When Se_{O} in monoclinic HfO2 in P21/c (threefold-coordinated O site, neutral, Se relaxed away from the lattice site) is calculated with r2SCAN meta-GGA, the on-site force constant of Se along the softest direction is 8.5 eV/Å², the on-site IFC of Se (intermediate axis) is 12.7 eV/Å² and the maximum principal value of the onsite force-constant tensor Φii of the selenium atom is 33.1 eV/Å².